Calculations on the N–F complex (N_{O}–F_{O}) in hafnium oxide (HfO2) (Pca21) (charge +1, spin 1/2, on the O site with 3 Hf at a mean 2.10 Å and the O site with 3 Hf at a mean 2.10 Å, about C1 symmetry, nucleus: Hf with 6 O at 2.03 to 2.28 Å and 1 N at 2.20 Å, 2.2 Å from the atom with the most spin) with r²SCAN on HSE06 geometries (remark: the electron may be partly the host's own) yield an integrated spin magnetization in the atom's Voronoi volume of -0.007 electrons. With r²SCAN on HSE06 geometries, we obtain for S on Si's site next to interstitial Ni in diamond cubic Si (Fd-3m) (charge +1, spin 1/2, about C1 symmetry, nucleus: Si with 1 Ni at 2.28 Å and 3 Si at 2.31 to 2.34 Å, 2.28 Å from the atom with the most spin) an integrated spin magnetization in the atom's Voronoi volume of 0.171 electrons. With r²SCAN on HSE06 geometries, we obtain for a Pd-on-Si substitution in 4H-silicon carbide (4H polytype, charge +1, spin 1/2, on the hexagonal site of Si, about C3v symmetry, nucleus: C with 3 Si at 1.88 to 1.90 Å and 1 Pd at 2.02 Å, 3.38 Å from the atom with the most spin, mean of 3 alike) an integrated spin magnetization in the atom's Voronoi volume of 0.050 electrons. Calculations on a W-on-Hf substitution in ordered Hf0.5Zr0.5O2 (Pc) (polar orthorhombic phase, Hf and Zr in alternate (001) planes, charge -1, spin 3/2, about C1 symmetry, nucleus: W with 6 O at 2.06 to 2.21 Å, part of the defect and with the most spin) with PBEsol on HSE06 geometries yield an integrated spin magnetization in the atom's Voronoi volume of 1.981 electrons.